a tunnelling model on r2SCAN (VASP, relaxed) gives interstitial B in the amorphous film of an a-Ti0.50Si0.50/Si contact (site 2, 1 Ti and 3 Si neighbors, sample 1) a log₁₀[ρ_c/(Ω cm²)] of -8.60.

a tunnelling model on r2SCAN (VASP, unrelaxed, spin orbit: False) gives substitutional In on Si site 1 (1 Ti and 4 Si neighbours) in plane 1 of the a-Ti0.50Si0.50/Si contact (wide sample 9) a log₁₀[ρ_c/(Ω cm²)] of -9.04.